DFT results

In-Zn-O in the amorphous phase (In:Zn at. ratio 1:5), Zn atom (bonded to 4 O at 1.95 to 2.03 Å), undefected host, quenched structure no. 5 | r²SCAN with semicore states (remark: such values missed their lab check; a learned potential made the glass) | C_Q (e²qQ/h) of ⁶⁷Zn 19.5 MHz
In-Zn-O in the amorphous phase (In:Zn at. ratio 1:2), Zn atom (bonded to 4 O; 3.52 Å from the defect) at an O vacancy holding one H (charge -1; as H on metal; the missing O was bonded to 2 In and 2 Zn; nearest metals In at 1.9 Å, Zn at 2.1 Å, Zn at 2.1 Å, In at 2.2 Å and Zn at 3.5 Å) | LAK on r²SCAN geometries (remark: such values missed their lab check; a learned potential made the glass; it may ionize in a larger cell; metals trap two of the electrons, and in HSE06 such forms are almost never as stable as charge +1; the sign means little, as η is near 1) | C_Q (e²qQ/h) of ⁶⁷Zn 19.9 MHz
amorphous In-Zn oxide (In:Zn = 1:3), Zn atom (bonded to 4 O; 3.39 Å from the defect) at interstitial H (charge +1; as a hydroxyl; nearest metals Zn at 2.3 Å, Zn at 2.5 Å, Zn at 2.5 Å, Zn at 2.5 Å and In at 2.6 Å) | LAK on r²SCAN geometries (remark: such values missed their lab check; a learned potential made the glass) | C_Q (e²qQ/h) of ⁶⁷Zn 15.3 MHz
Ga-Zn-O in the amorphous phase (Ga:Zn at. ratio 1:1), Zn atom (bonded to 4 O; 3.90 Å from the defect) (the lower in coupling of 2 such) at an O vacancy (charge 0; the missing O was bonded to 1 Ga and 3 Zn; nearest metals Zn at 1.4 Å, Zn at 1.8 Å, Zn at 2.1 Å, Ga at 2.2 Å and Ga at 3.5 Å) | HSE06 on r²SCAN geometries (remark: such values missed their lab check; a learned potential made the glass) | C_Q (e²qQ/h) of ⁶⁷Zn 23.3 MHz
Ga-Zn-O in the amorphous phase (Ga:Zn at. ratio 1:5), Zn atom (bonded to 4 O; 3.56 Å from the defect) at an O vacancy with one H 2.4 Å away (charge -1; as H on metal; the missing O was bonded to 4 Zn; the metals nearest to the vacant site are Zn at 1.6 Å, Zn at 1.6 Å, Zn at 1.8 Å, Zn at 2.3 Å and Zn at 3.2 Å) | HSE06 on r²SCAN geometries (remark: such values missed their lab check; a learned potential made the glass; the structure isn't a minimum in HSE06; it may ionize in a larger cell; metals trap two of the electrons, and in HSE06 such forms are almost never as stable as charge +1) | C_Q (e²qQ/h) of ⁶⁷Zn 28.1 MHz
Ga-Zn-O in the amorphous phase (Ga:Zn at. ratio 1:2), Zn atom (bonded to 3 O; to 4 O without the defect; 2.44 Å from the defect) at an O vacancy holding one H (charge +1; as H on metal; the missing O was bonded to 1 Ga and 2 Zn; nearest metals Ga at 1.8 Å, Zn at 1.9 Å, Zn at 2.4 Å, Zn at 3.3 Å and Zn at 3.4 Å) | HSE06 on r²SCAN geometries (remark: such values missed their lab check; a learned potential made the glass) | C_Q (e²qQ/h) of ⁶⁷Zn 57.9 MHz
amorphous multicomponent oxide with In, Ga and Zn cations in a mole ratio of 2:1:3, Zn atom (with a share of the trapped electrons; neighbours O at 2.00, 2.06 and 2.16 Å; nearest metal Ga at 2.45 Å; 2.4 Å from the defect) at an O vacancy holding one H (charge -1; as H on metal; the missing O was bonded to 2 In and 2 Zn; nearest metals In at 2.2 Å, In at 2.3 Å, Zn at 2.4 Å, Ga at 2.9 Å and Zn at 3.0 Å) | LAK on r²SCAN geometries (remark: such values missed their lab check; a learned potential made the glass; it may ionize in a larger cell; metals trap two of the electrons, and in HSE06 such forms are almost never as stable as charge +1) | C_Q (e²qQ/h) of ⁶⁷Zn -19.9 MHz | asymmetry η_Q of the quadrupole coupling tensor 0.58
amorphous multicomponent oxide with In, Ga and Zn cations in a mole ratio of 1:3:6, Zn atom (with a share of the trapped electrons; neighbours O at 1.99, 2.03 and 2.15 Å; nearest metal Zn at 2.41 Å; 2.61 Å from the defect) at interstitial H (charge -1; as a hydroxyl; nearest metals Zn at 2.6 Å, Zn at 2.6 Å, Zn at 2.6 Å, Ga at 2.6 Å and Zn at 2.8 Å) | DFT-r2SCAN (remark: such values missed their lab check; a learned potential made the glass; it may ionize in a larger cell; metals trap two of the electrons, and in HSE06 such forms are almost never as stable as charge +1; includes a lasting rearrangement of the glass) | C_Q (e²qQ/h) of ⁶⁷Zn 23.2 MHz | asymmetry η_Q of the quadrupole coupling tensor 0.53